DFT results

HSE06-D3(BJ)//r²SCAN+rVV10 run on amorphous HfO2 with 6.7 OH per nm², reaction O-H* + Mo(NMe2)4 → O-Mo(NMe2)3* + HNMe2 (Mo(NMe2)4 = tetrakis(dimethylamido)molybdenum), 1.19 nm² cell (remark: not checked against measurements; one patch of a glass that a learned potential made) finished: reaction energy from the separated reactants to the separated products = -1.42 eV
transition-state theory on rev-vdW-DF2//r²SCAN+rVV10 run on clean TiN(100), reaction Ru(EtCp)(NC4H4) → Ru(EtCp)* + NC4H4* (Ru(EtCp)(NC4H4) = (ethylcyclopentadienyl)(pyrrolyl)ruthenium) at a full inhibitor layer of butanethiol (bound by BuSH → C4H9S* + ½ H2; 5.6 per nm²), 1.78 nm² periodic slab, gas held at 10 Pa (remark: not checked against measurements; from a constrained structure, not a true saddle; its electronic state is in doubt; the final products' energy is unknown; the inhibitors move aside, over an unknown barrier; the reference layer relaxed to a lower form; with estimated vibrations) finished: log10 of the net turnover frequency in s⁻¹ at 150 °C, neglecting competing reactions = -82.0, log10 of the net turnover frequency in s⁻¹ at 250 °C, neglecting competing reactions = -66.6, log10 of the net turnover frequency in s⁻¹ at 350 °C, neglecting competing reactions = -56.1
r²SCAN+rVV10 run on methylated amorphous SiO2 (a model of SiOCH), with 2.8 Si-CH3 and 1.4 OH per nm², reaction O-H* + Ru(acac)2(CO)2 → O-Ru(acac)(CO)2* + Hacac (Ru(acac)2(CO)2 = bis(acetylacetonato)dicarbonylruthenium) at a full inhibitor layer of acetic acid (bound by AcOH + OH* → C2H3O2* + H2O; 0.7 per nm²), 1.45 nm² cell (remark: not checked against measurements; one patch of a glass that a learned potential made; the slab may have a lower form) finished: final-state energy with products adsorbed, relative to reactants at infinite separation = 0.52 eV, reaction energy from the separated reactants to the separated products = 1.47 eV
transition-state theory on rev-vdW-DF2//r²SCAN+rVV10 run on W(110) (clean surface), reaction [C4H9S]* + Hf(MeCp)2Me(OMe) → Me* + [C4H9S]Hf(MeCp)2(OMe) (Hf(MeCp)2Me(OMe) = methoxo(methyl)bis(methylcyclopentadienyl)hafnium) at a full inhibitor layer of butanethiol (bound by BuSH → C4H9S* + ½ H2; 6.1 per nm²), less one molecule per cell,, 1.48 nm² periodic slab, gas held at 10 Pa (remark: not checked against measurements; from a constrained structure, not a true saddle; the reference layer relaxed to a lower form; with estimated vibrations) finished: log10 k_fwd (k_fwd in s⁻¹, adsorbed reactant) at 250 °C = -41.8